Simulation summary

* baddeleyite TiO2: DFT (PBEsol) mean distance from the Ti site to its 7 nearest neighbours 2.016 Å